DFT results

Compound; Space group; Theory; BR (300 K, PBEsol) [GPa]
La4Si3; No. 220; PBEsol, Reuss's bound at 300 K; 52.7
Al3VB4; No. 166; PBEsol, Reuss's bound at 300 K; 146
antiperovskite SnSm3C; -; PBEsol, Reuss's bound at 300 K; 79
half-Heusler CoTaSb; -; PBEsol, Reuss's bound at 300 K; 175